Relaxed structures from a DFT study of XeF2 adsorbed on hydroxylated bixbyite In2O3(111), with 3.4 bridging OH per nm²

They can include metastable forms and reference structures, such as a clean host or a free molecule. Learned potentials proposed many of the starting structures, and made any amorphous part.

A slab (F2H12In48O78Xe), relaxed in r2SCAN+rVV10 with the first 49 atoms held:
141
Lattice="14.3236 0 0 -7.1618 12.4046 0 0 0 32" pbc="T T F"
H 4.276 0.312 5.001
H 11.913 3.546 5
H 5.291 8.563 5
H 0.086 6.326 5.257
H -1.729 9.163 5.256
H 1.632 9.319 5.257
O 4.125 0.157 5.938
O 12.12 3.493 5.937
O 5.232 8.755 5.94
O -0.043 6.332 6.211
O 1.694 9.202 6.211
O -1.659 9.272 6.21
O 3.449 5.996 6.622
O -3.696 6.417 6.621
O 0.241 12.394 6.621
O 8.838 3.029 6.812
O 5.363 3.233 6.812
O 7.277 6.14 6.812
O 10.528 0.131 6.859
O 2.008 3.218 6.858
O 8.942 9.053 6.859
In -1.904 5.331 7.169
In 3.492 8.091 7.17
In -1.595 11.385 7.169
In 3.666 1.933 7.328
In 7.031 1.986 7.265
In 10.812 2.209 7.328
In 9.084 5.096 7.264
In 5.364 5.319 7.264
In 7 8.26 7.328
In -0.003 8.269 7.389
In 1.7 5.216 7.525
In -3.497 8.32 7.525
In 1.79 11.269 7.525
In 0.347 2.245 7.673
In -5.394 10.978 7.673
In 5.04 11.583 7.672
O 1.87 0.644 7.817
O 12.826 1.298 7.816
O 6.782 10.46 7.818
O -0.257 4.351 8.133
O 3.517 10.007 8.134
O -3.268 10.448 8.133
O 5.279 0.783 8.196
O 11.002 4.181 8.196
O 5.197 7.437 8.195
O -1.653 7.294 8.305
O 1.667 7.327 8.305
O -0.021 10.185 8.306
O 7.314 2.251 9.325
O 5.453 4.944 9.325
O 8.721 5.217 9.328
O 10.552 1.845 9.521
O 3.479 2.341 9.524
O 7.447 8.218 9.526
O 1.94 4.879 9.688
O -3.906 8.281 9.69
O 1.962 11.642 9.693
O 0.29 2.019 9.848
O -5.56 11.139 9.848
O 5.254 11.646 9.852
In 2.055 0.871 10.17
In 5.414 1.283 10.204
In 12.534 1.345 10.167
In 10.505 4.054 10.206
In 5.564 7.071 10.203
In 6.885 10.188 10.162
In 0 4.138 10.313
In -3.579 10.332 10.315
In 3.565 10.334 10.328
In 7.162 4.138 10.364
In 8.759 1.201 10.451
In 3.82 4.214 10.454
In 1.788 6.923 10.453
In 8.904 6.991 10.464
In -2.056 7.395 10.456
In 0.269 10.488 10.461
O -0.294 6.249 10.774
O 1.892 9.019 10.786
O -1.604 9.531 10.775
O -1.934 3.385 10.949
O 5.188 9.042 10.94
O -3.267 12.384 10.948
O 6.876 0.055 11.123
O 10.844 5.934 11.135
O 3.768 6.414 11.121
O 5.604 3.04 11.374
O 8.889 3.335 11.371
O 6.994 6.036 11.377
O 12.644 0.939 12.312
O 1.647 0.974 12.315
O 7.181 10.482 12.309
O 9.142 0.848 12.446
O 0.268 3.943 12.491
O 3.328 4.057 12.455
O 9.023 7.488 12.466
O -3.877 10.198 12.493
O 3.597 10.646 12.539
O 1.501 6.954 12.792
O -1.854 7.627 12.809
O 0.377 10.229 12.788
In -0.346 6.03 12.955
In 2.083 9.048 12.983
In -1.756 9.694 12.958
In -1.691 3.055 13.111
In 5.377 9.407 13.089
In -3.673 12.339 13.111
In 7.156 12.401 13.217
In 7.334 0.01 13.314
In 3.51 6.029 13.312
In -3.668 6.351 13.329
In 8.967 2.959 13.44
In 5.24 3.154 13.447
In 10.84 0.186 13.458
In 1.894 2.925 13.463
In 7.286 6.286 13.45
In 8.756 9.297 13.47
O 3.823 8.106 13.741
O -2.005 5.056 13.776
O -1.78 11.62 13.771
O 7.063 2.12 13.893
O 8.963 5.052 13.891
O 5.477 5.222 13.892
O 3.679 1.833 14.042
O 10.891 2.274 14.043
O 6.915 8.3 14.048
O 0.027 1.941 14.404
O -5.501 11.402 14.405
O 5.478 11.475 14.428
O 2.192 4.769 14.701
O -4.109 8.124 14.702
O 1.916 12.021 14.768
H -0.113 1.946 15.356
F 1.638 8.96 15.361
H 5.596 11.383 15.383
H -5.435 11.509 15.36
H 8.989 0.154 15.563
H 2.402 4.713 15.637
H -4.232 7.979 15.644
Xe 3.281 9.625 16.375
F 4.88 10.364 17.335

A slab (F2H12In48O78Xe), relaxed in r2SCAN+rVV10 with the first 49 atoms held:
141
Lattice="14.3236 0 0 -7.1618 12.4046 0 0 0 32" pbc="T T F"
H 4.276 0.312 5.001
H 11.913 3.546 5
H 5.291 8.563 5
H 0.086 6.326 5.257
H -1.729 9.163 5.256
H 1.632 9.319 5.257
O 4.125 0.157 5.938
O 12.12 3.493 5.937
O 5.232 8.755 5.94
O -0.043 6.332 6.211
O 1.694 9.202 6.211
O -1.659 9.272 6.21
O 3.449 5.996 6.622
O -3.696 6.417 6.621
O 0.241 12.394 6.621
O 8.838 3.029 6.812
O 5.363 3.233 6.812
O 7.277 6.14 6.812
O 10.528 0.131 6.859
O 2.008 3.218 6.858
O 8.942 9.053 6.859
In -1.904 5.331 7.169
In 3.492 8.091 7.17
In -1.595 11.385 7.169
In 3.666 1.933 7.328
In 7.031 1.986 7.265
In 10.812 2.209 7.328
In 9.084 5.096 7.264
In 5.364 5.319 7.264
In 7 8.26 7.328
In -0.003 8.269 7.389
In 1.7 5.216 7.525
In -3.497 8.32 7.525
In 1.79 11.269 7.525
In 0.347 2.245 7.673
In -5.394 10.978 7.673
In 5.04 11.583 7.672
O 1.87 0.644 7.817
O 12.826 1.298 7.816
O 6.782 10.46 7.818
O -0.257 4.351 8.133
O 3.517 10.007 8.134
O -3.268 10.448 8.133
O 5.279 0.783 8.196
O 11.002 4.181 8.196
O 5.197 7.437 8.195
O -1.653 7.294 8.305
O 1.667 7.327 8.305
O -0.021 10.185 8.306
O 7.314 2.249 9.326
O 5.455 4.943 9.325
O 8.722 5.216 9.328
O 10.553 1.845 9.521
O 3.479 2.342 9.525
O 7.449 8.219 9.527
O 1.939 4.88 9.689
O -3.906 8.279 9.69
O 1.962 11.643 9.691
O 0.289 2.018 9.848
O -5.562 11.141 9.848
O 5.254 11.645 9.851
In 2.056 0.873 10.171
In 5.412 1.286 10.203
In 12.534 1.343 10.169
In 10.505 4.053 10.205
In 5.565 7.073 10.205
In 6.883 10.188 10.168
In 0 4.136 10.312
In -3.584 10.335 10.305
In 3.566 10.329 10.329
In 8.762 1.201 10.449
In 7.162 4.138 10.365
In 3.82 4.219 10.457
In 1.789 6.927 10.459
In 8.903 6.99 10.465
In -2.056 7.388 10.451
In 0.277 10.483 10.459
O -0.297 6.245 10.771
O 1.888 9.023 10.796
O -1.603 9.529 10.759
O 5.193 9.042 10.947
O -1.935 3.384 10.95
O -3.264 12.384 10.951
O 6.871 0.05 11.122
O 10.845 5.932 11.135
O 3.771 6.412 11.117
O 5.605 3.04 11.374
O 8.889 3.334 11.372
O 6.999 6.038 11.377
O 12.642 0.938 12.314
O 1.648 0.976 12.315
O 7.183 10.483 12.315
O 9.138 0.851 12.447
O 0.266 3.936 12.489
O 3.331 4.063 12.459
O 9.033 7.487 12.468
O -3.879 10.2 12.482
O 3.589 10.65 12.524
O 1.502 6.955 12.78
O -1.849 7.626 12.811
O 0.367 10.228 12.804
In -1.774 9.696 12.919
In -0.339 6.024 12.95
In 2.096 9.059 13.011
In -1.695 3.049 13.112
In 5.367 9.405 13.111
In -3.676 12.342 13.115
In 7.157 12.402 13.214
In 7.325 0.024 13.296
In 3.511 6.04 13.318
In -3.662 6.35 13.328
In 8.968 2.961 13.441
In 5.237 3.161 13.446
In 10.827 0.17 13.463
In 1.896 2.928 13.463
In 7.287 6.287 13.452
In 8.758 9.298 13.467
O 3.822 8.105 13.738
O -2 5.054 13.777
O -1.784 11.607 13.791
O 7.06 2.123 13.891
O 8.967 5.053 13.893
O 5.481 5.224 13.891
O 3.681 1.834 14.041
O 10.888 2.263 14.048
O 6.927 8.3 14.048
O 0.028 1.937 14.405
O -5.489 11.405 14.402
O 5.464 11.465 14.407
O 2.179 4.773 14.696
O -4.083 8.143 14.702
O 1.89 11.991 14.768
F 1.412 8.879 15.256
H -0.109 1.941 15.358
H 5.523 11.339 15.36
H -5.395 11.513 15.355
H 9 0.125 15.566
H 2.377 4.734 15.636
H -4.236 7.994 15.64
Xe -0.214 9.739 16.169
F -1.794 10.469 17.108

A slab (F2H12In48O78Xe), relaxed in r2SCAN+rVV10 with the first 49 atoms held:
141
Lattice="14.3236 0 0 -7.1618 12.4046 0 0 0 32" pbc="T T F"
H 4.276 0.312 5.001
H 11.913 3.546 5
H 5.291 8.563 5
H 0.086 6.326 5.257
H -1.729 9.163 5.256
H 1.632 9.319 5.257
O 4.125 0.157 5.938
O 12.12 3.493 5.937
O 5.232 8.755 5.94
O -0.043 6.332 6.211
O 1.694 9.202 6.211
O -1.659 9.272 6.21
O 3.449 5.996 6.622
O -3.696 6.417 6.621
O 0.241 12.394 6.621
O 8.838 3.029 6.812
O 5.363 3.233 6.812
O 7.277 6.14 6.812
O 10.528 0.131 6.859
O 2.008 3.218 6.858
O 8.942 9.053 6.859
In -1.904 5.331 7.169
In 3.492 8.091 7.17
In -1.595 11.385 7.169
In 3.666 1.933 7.328
In 7.031 1.986 7.265
In 10.812 2.209 7.328
In 9.084 5.096 7.264
In 5.364 5.319 7.264
In 7 8.26 7.328
In -0.003 8.269 7.389
In 1.7 5.216 7.525
In -3.497 8.32 7.525
In 1.79 11.269 7.525
In 0.347 2.245 7.673
In -5.394 10.978 7.673
In 5.04 11.583 7.672
O 1.87 0.644 7.817
O 12.826 1.298 7.816
O 6.782 10.46 7.818
O -0.257 4.351 8.133
O 3.517 10.007 8.134
O -3.268 10.448 8.133
O 5.279 0.783 8.196
O 11.002 4.181 8.196
O 5.197 7.437 8.195
O -1.653 7.294 8.305
O 1.667 7.327 8.305
O -0.021 10.185 8.306
O 7.314 2.249 9.326
O 5.455 4.943 9.325
O 8.722 5.216 9.328
O 10.553 1.845 9.521
O 3.479 2.342 9.525
O 7.449 8.219 9.527
O 1.939 4.88 9.689
O -3.906 8.279 9.69
O 1.962 11.643 9.692
O 0.289 2.018 9.848
O -5.562 11.141 9.848
O 5.254 11.645 9.851
In 2.056 0.873 10.171
In 5.412 1.286 10.203
In 12.534 1.343 10.169
In 10.505 4.053 10.205
In 5.565 7.073 10.205
In 6.883 10.188 10.168
In 0.001 4.135 10.312
In -3.583 10.335 10.305
In 3.566 10.329 10.33
In 8.762 1.201 10.449
In 7.162 4.138 10.365
In 3.82 4.219 10.456
In 1.789 6.926 10.459
In 8.903 6.99 10.466
In -2.056 7.388 10.45
In 0.277 10.483 10.459
O -0.297 6.245 10.771
O 1.889 9.023 10.796
O -1.603 9.529 10.758
O 5.193 9.042 10.947
O -1.935 3.383 10.95
O -3.264 12.384 10.951
O 6.871 0.049 11.123
O 10.845 5.932 11.135
O 3.771 6.411 11.117
O 5.605 3.04 11.374
O 8.889 3.334 11.372
O 6.999 6.038 11.377
O 12.641 0.937 12.314
O 1.648 0.976 12.315
O 7.183 10.482 12.315
O 9.137 0.85 12.448
O 0.266 3.935 12.49
O 3.331 4.062 12.459
O 9.033 7.487 12.469
O -3.879 10.2 12.48
O 3.589 10.649 12.524
O 1.502 6.954 12.781
O -1.848 7.625 12.81
O 0.367 10.227 12.803
In -0.339 6.023 12.95
In -1.775 9.695 12.918
In 2.096 9.059 13.011
In -1.695 3.048 13.112
In 5.367 9.404 13.111
In -3.676 12.341 13.115
In 7.156 12.402 13.214
In 7.324 0.023 13.297
In 3.511 6.039 13.319
In -3.662 6.35 13.327
In 8.968 2.96 13.441
In 5.237 3.161 13.446
In 10.826 0.169 13.464
In 1.896 2.928 13.464
In 7.287 6.287 13.452
In 8.758 9.297 13.467
O 3.823 8.105 13.738
O -2 5.054 13.777
O -1.785 11.607 13.79
O 7.06 2.122 13.891
O 8.967 5.052 13.893
O 5.481 5.223 13.891
O 3.681 1.834 14.041
O 10.887 2.262 14.049
O 6.927 8.3 14.048
O 0.028 1.935 14.405
O -5.489 11.404 14.402
O 5.464 11.465 14.407
O 2.181 4.772 14.697
O -4.078 8.145 14.699
O 1.887 11.99 14.769
F 1.417 8.877 15.259
H -0.109 1.939 15.359
H 5.524 11.34 15.36
H -5.394 11.509 15.355
H 8.998 0.123 15.567
H 2.379 4.731 15.637
H -4.22 8.005 15.64
Xe -0.23 9.711 16.158
F -1.834 10.413 17.081

A slab (F2H12In48O78Xe), relaxed in r2SCAN+rVV10 with the first 49 atoms held:
141
Lattice="14.3236 0 0 -7.1618 12.4046 0 0 0 32" pbc="T T F"
H 4.276 0.312 5.001
H 11.913 3.546 5
H 5.291 8.563 5
H 0.086 6.326 5.257
H -1.729 9.163 5.256
H 1.632 9.319 5.257
O 4.125 0.157 5.938
O 12.12 3.493 5.937
O 5.232 8.755 5.94
O -0.043 6.332 6.211
O 1.694 9.202 6.211
O -1.659 9.272 6.21
O 3.449 5.996 6.622
O -3.696 6.417 6.621
O 0.241 12.394 6.621
O 8.838 3.029 6.812
O 5.363 3.233 6.812
O 7.277 6.14 6.812
O 10.528 0.131 6.859
O 2.008 3.218 6.858
O 8.942 9.053 6.859
In -1.904 5.331 7.169
In 3.492 8.091 7.17
In -1.595 11.385 7.169
In 3.666 1.933 7.328
In 7.031 1.986 7.265
In 10.812 2.209 7.328
In 9.084 5.096 7.264
In 5.364 5.319 7.264
In 7 8.26 7.328
In -0.003 8.269 7.389
In 1.7 5.216 7.525
In -3.497 8.32 7.525
In 1.79 11.269 7.525
In 0.347 2.245 7.673
In -5.394 10.978 7.673
In 5.04 11.583 7.672
O 1.87 0.644 7.817
O 12.826 1.298 7.816
O 6.782 10.46 7.818
O -0.257 4.351 8.133
O 3.517 10.007 8.134
O -3.268 10.448 8.133
O 5.279 0.783 8.196
O 11.002 4.181 8.196
O 5.197 7.437 8.195
O -1.653 7.294 8.305
O 1.667 7.327 8.305
O -0.021 10.185 8.306
O 7.315 2.243 9.329
O 5.448 4.946 9.328
O 8.719 5.211 9.328
O 10.55 1.843 9.528
O 3.482 2.344 9.523
O 7.448 8.216 9.526
O 1.94 4.883 9.691
O -3.907 8.274 9.687
O 1.958 11.646 9.691
O 0.288 2.023 9.844
O -5.56 11.138 9.846
O 5.263 11.647 9.848
In 2.055 0.875 10.154
In 5.421 1.279 10.206
In 12.535 1.345 10.173
In 10.501 4.047 10.207
In 5.562 7.071 10.206
In 6.887 10.184 10.172
In 0 4.137 10.315
In -3.583 10.324 10.305
In 3.574 10.337 10.315
In 7.161 4.135 10.364
In 8.759 1.198 10.47
In 3.816 4.217 10.462
In 1.785 6.928 10.457
In 8.901 6.986 10.467
In -2.059 7.387 10.454
In 0.267 10.49 10.457
O -0.292 6.25 10.776
O 1.891 9.028 10.778
O -1.603 9.527 10.768
O 5.193 9.037 10.95
O -3.265 12.378 10.93
O -1.935 3.386 10.95
O 6.876 0.047 11.144
O 10.839 5.929 11.133
O 3.763 6.421 11.133
O 5.598 3.041 11.37
O 8.884 3.33 11.379
O 6.994 6.033 11.376
O 12.655 0.943 12.318
O 1.651 0.991 12.294
O 7.187 10.484 12.315
O 9.133 0.85 12.472
O 0.266 3.943 12.493
O 3.329 4.064 12.468
O 9.023 7.489 12.469
O -3.88 10.189 12.478
O 3.611 10.666 12.49
O 1.49 6.982 12.808
O -1.866 7.619 12.804
O 0.361 10.2 12.811
In -1.77 9.683 12.943
In -0.346 6.029 12.956
In 2.11 9.095 12.96
In -1.693 3.053 13.115
In 5.364 9.416 13.114
In -3.698 12.335 13.069
In 0.009 0 13.216
In 3.499 6.054 13.328
In 10.652 6.346 13.328
In 0.18 12.4 13.35
In 5.234 3.168 13.438
In 7.283 6.29 13.45
In 10.84 0.176 13.472
In 1.894 2.927 13.47
In 8.96 2.95 13.454
In 8.753 9.302 13.475
O -2.005 5.056 13.777
O 3.785 8.142 13.774
O -1.798 11.614 13.762
O 7.044 2.116 13.899
O 8.957 5.049 13.894
O 5.469 5.236 13.89
O 3.686 1.82 14.044
O 10.892 2.269 14.042
O 6.913 8.301 14.045
O 0.049 1.935 14.407
O -5.476 11.428 14.387
O 5.47 11.46 14.403
O 2.185 4.777 14.698
O -4.102 8.141 14.705
O 1.938 11.874 14.685
H -5.359 11.647 15.324
H -0.046 1.914 15.366
H 5.54 11.34 15.356
H 2.335 4.76 15.647
H -4.266 7.98 15.639
H 1.821 12.035 15.626
F -0.497 12.307 16.44
Xe 4.684 0.059 16.625
F 2.659 0.157 16.842

A slab (F2H12In48O78Xe), relaxed in r2SCAN+rVV10 with the first 49 atoms held:
141
Lattice="14.3236 0 0 -7.1618 12.4046 0 0 0 32" pbc="T T F"
H 4.276 0.312 5.001
H 11.913 3.546 5
H 5.291 8.563 5
H 0.086 6.326 5.257
H -1.729 9.163 5.256
H 1.632 9.319 5.257
O 4.125 0.157 5.938
O 12.12 3.493 5.937
O 5.232 8.755 5.94
O -0.043 6.332 6.211
O 1.694 9.202 6.211
O -1.659 9.272 6.21
O 3.449 5.996 6.622
O -3.696 6.417 6.621
O 0.241 12.394 6.621
O 8.838 3.029 6.812
O 5.363 3.233 6.812
O 7.277 6.14 6.812
O 10.528 0.131 6.859
O 2.008 3.218 6.858
O 8.942 9.053 6.859
In -1.904 5.331 7.169
In 3.492 8.091 7.17
In -1.595 11.385 7.169
In 3.666 1.933 7.328
In 7.031 1.986 7.265
In 10.812 2.209 7.328
In 9.084 5.096 7.264
In 5.364 5.319 7.264
In 7 8.26 7.328
In -0.003 8.269 7.389
In 1.7 5.216 7.525
In -3.497 8.32 7.525
In 1.79 11.269 7.525
In 0.347 2.245 7.673
In -5.394 10.978 7.673
In 5.04 11.583 7.672
O 1.87 0.644 7.817
O 12.826 1.298 7.816
O 6.782 10.46 7.818
O -0.257 4.351 8.133
O 3.517 10.007 8.134
O -3.268 10.448 8.133
O 5.279 0.783 8.196
O 11.002 4.181 8.196
O 5.197 7.437 8.195
O -1.653 7.294 8.305
O 1.667 7.327 8.305
O -0.021 10.185 8.306
O 7.311 2.264 9.313
O 5.453 4.944 9.318
O 8.713 5.208 9.317
O 10.556 1.853 9.514
O 3.478 2.341 9.515
O 7.445 8.215 9.512
O 1.941 4.883 9.685
O -3.907 8.279 9.684
O 1.963 11.639 9.688
O 0.291 2.024 9.847
O -5.553 11.129 9.847
O 5.252 11.646 9.849
In 2.047 0.864 10.16
In 5.418 1.283 10.208
In 12.539 1.337 10.179
In 10.502 4.056 10.208
In 5.562 7.072 10.206
In 6.89 10.191 10.168
In 0.002 4.146 10.314
In -3.56 10.322 10.332
In 3.556 10.323 10.341
In 8.761 1.203 10.425
In 7.157 4.136 10.364
In 3.818 4.214 10.441
In 8.9 6.986 10.438
In 1.784 6.937 10.479
In -2.052 7.407 10.475
In 0.263 10.482 10.488
O -0.286 6.244 10.773
O 1.895 9.019 10.83
O -1.609 9.537 10.802
O -1.935 3.386 10.935
O 5.201 9.041 10.917
O -3.274 12.389 10.913
O 6.924 0.1 11.105
O 10.805 5.938 11.129
O 3.771 6.376 11.112
O 5.586 3.048 11.36
O 8.885 3.334 11.358
O 6.99 6.032 11.366
O 12.653 0.939 12.32
O 1.641 0.976 12.306
O 7.196 10.48 12.312
O 9.188 0.899 12.422
O 3.317 4.045 12.444
O 8.984 7.495 12.431
O 0.26 3.95 12.495
O -3.853 10.212 12.513
O 3.613 10.642 12.516
O -1.878 7.588 12.715
O 0.354 10.27 12.722
O 1.514 6.959 12.799
In -0.35 6.052 12.977
In -1.685 3.048 13.097
In 2.092 9.077 13.122
In 5.386 9.423 13.08
In -1.725 9.694 13.101
In -3.691 12.346 13.075
In 7.159 12.394 13.228
In 7.395 0.043 13.343
In 3.517 6.013 13.335
In 8.979 2.981 13.441
In 5.257 3.148 13.443
In 7.275 6.275 13.447
In -3.678 6.376 13.355
In 10.826 0.148 13.509
In 1.873 2.927 13.472
In 8.803 9.289 13.508
O 3.908 8.047 13.632
O -1.746 11.787 13.607
O -2.029 5.044 13.736
O 8.959 5.059 13.848
O 7.084 2.158 13.851
O 5.489 5.201 13.866
O 3.677 1.849 13.994
O 10.891 2.275 14.006
O 6.937 8.29 14.005
O 0.036 1.942 14.409
O -5.492 11.408 14.405
O 5.474 11.46 14.412
O 2.304 4.71 14.69
O -4.254 7.989 14.73
O 1.907 12.109 14.724
H -3.447 8.446 15.066
F -2.028 9.28 15.074
F 1.825 9.507 15.093
H 1.87 11.193 15.08
H -0.094 1.95 15.364
H 5.516 11.323 15.365
H -5.392 11.505 15.358
H 2.122 4.89 15.615
Xe -0.102 6.94 16.271

A slab (F2H12In48O78Xe, net moment 2 μB), relaxed in r2SCAN+rVV10 with the first 49 atoms held:
141
Lattice="14.3236 0 0 -7.1618 12.4046 0 0 0 32" pbc="T T F"
H 4.276 0.312 5.001
H 11.913 3.546 5
H 5.291 8.563 5
H 0.086 6.326 5.257
H -1.729 9.163 5.256
H 1.632 9.319 5.257
O 4.125 0.157 5.938
O 12.12 3.493 5.937
O 5.232 8.755 5.94
O -0.043 6.332 6.211
O 1.694 9.202 6.211
O -1.659 9.272 6.21
O 3.449 5.996 6.622
O -3.696 6.417 6.621
O 0.241 12.394 6.621
O 8.838 3.029 6.812
O 5.363 3.233 6.812
O 7.277 6.14 6.812
O 10.528 0.131 6.859
O 2.008 3.218 6.858
O 8.942 9.053 6.859
In -1.904 5.331 7.169
In 3.492 8.091 7.17
In -1.595 11.385 7.169
In 3.666 1.933 7.328
In 7.031 1.986 7.265
In 10.812 2.209 7.328
In 9.084 5.096 7.264
In 5.364 5.319 7.264
In 7 8.26 7.328
In -0.003 8.269 7.389
In 1.7 5.216 7.525
In -3.497 8.32 7.525
In 1.79 11.269 7.525
In 0.347 2.245 7.673
In -5.394 10.978 7.673
In 5.04 11.583 7.672
O 1.87 0.644 7.817
O 12.826 1.298 7.816
O 6.782 10.46 7.818
O -0.257 4.351 8.133
O 3.517 10.007 8.134
O -3.268 10.448 8.133
O 5.279 0.783 8.196
O 11.002 4.181 8.196
O 5.197 7.437 8.195
O -1.653 7.294 8.305
O 1.667 7.327 8.305
O -0.021 10.185 8.306
O 7.323 2.208 9.335
O 5.471 4.924 9.318
O 8.72 5.196 9.321
O 10.575 1.853 9.511
O 3.474 2.352 9.509
O 7.452 8.207 9.511
O 1.942 4.887 9.687
O -3.905 8.275 9.7
O 1.929 11.649 9.703
O 0.284 2.031 9.843
O -5.558 11.126 9.846
O 5.256 11.649 9.851
In 2.038 0.876 10.132
In 5.398 1.284 10.199
In 12.545 1.347 10.175
In 10.509 4.066 10.211
In 5.569 7.058 10.199
In 6.897 10.187 10.157
In 0.009 4.154 10.316
In -3.553 10.329 10.308
In 3.566 10.328 10.34
In 8.805 1.218 10.437
In 7.165 4.112 10.361
In 8.886 6.981 10.432
In 3.82 4.214 10.45
In 1.806 6.936 10.476
In -2.05 7.399 10.484
In 0.293 10.437 10.494
O -0.285 6.251 10.784
O 1.928 9.014 10.818
O -1.597 9.529 10.78
O -1.935 3.405 10.948
O 5.222 9.041 10.901
O -3.299 12.394 10.878
O 3.791 6.375 11.102
O 6.839 0.036 11.173
O 10.763 5.966 11.183
O 5.609 3.021 11.367
O 8.899 3.333 11.368
O 7.01 6.01 11.365
O 12.681 0.936 12.31
O 1.626 0.982 12.282
O 7.227 10.452 12.335
O 9.248 0.86 12.398
O 0.283 3.946 12.491
O 3.35 4.021 12.455
O 8.94 7.515 12.458
O -3.816 10.244 12.492
O 3.649 10.639 12.511
O -1.861 7.592 12.746
O 0.406 10.254 12.749
O 1.547 6.96 12.792
In -0.312 6.049 12.987
In 5.403 9.409 13.04
In -1.669 9.69 13.012
In -3.735 12.371 13.021
In -1.658 3.057 13.112
In 2.145 9.058 13.129
In -7.154 12.393 13.224
In 3.547 5.992 13.309
O -1.657 11.921 13.278
In 7.558 0.022 13.376
In 9.044 2.952 13.448
In 5.269 3.066 13.448
In 7.289 6.122 13.443
In -3.623 6.359 13.397
In 10.895 0.157 13.496
In 1.899 2.933 13.478
In 8.882 9.34 13.508
O 3.982 8.022 13.64
O -1.979 5.045 13.769
O 7.145 2.13 13.864
O 9.026 5.043 13.871
O 5.506 5.127 13.895
O 7.034 8.19 13.912
O 3.669 1.795 14.038
O 10.946 2.265 14.035
O 0.057 1.927 14.41
O -5.467 11.41 14.406
O 5.521 11.426 14.409
O 2.24 4.756 14.678
O -4.196 8.029 14.719
O 2.017 12.101 14.766
H -3.42 8.535 15.042
F -2.171 9.726 14.988
F 1.919 9.52 15.108
H 1.989 11.168 15.089
H -0.086 1.943 15.362
H 5.549 11.32 15.367
H -5.323 11.529 15.352
H 2.248 4.84 15.635
Xe -0.223 7.178 16.214
